cleavage of (CH3)2NNH2* into CH3N(CH2)NH2* and H* on the (0001) face of ruthenium predosed with 1.9 chd per square nanometre, 1.59 nm² cell, chd: 1,3-cyclohexadiene / harmonic transition-state theory on r²SCAN+rVV10//rev-vdW-DF2 (remark: the same calculation in rev-vdW-DF2 missed its lab check on clean surfaces' barriers; may be too fast, as any rise to the separated fragments isn't counted) / log10 of the forward rate constant in s⁻¹ (200 °C): 7.8 / log10 of the forward rate constant in s⁻¹ (300 °C): 8.7 / log10 of the forward rate constant in s⁻¹ (400 °C): 9.2